Computed values

At the r2SCAN level, monoclinic Sr3Zn2Ga4 (C2/m, no. 12) shows a field gradient Vzz (Zn) of 7.26 ×10²¹ V/m², a field gradient's asymmetry (Zn) of 0.03, a quadrupole coupling size (Zn) of 21.4 MHz and a highest NQR line (Zn) of 6.43 MHz.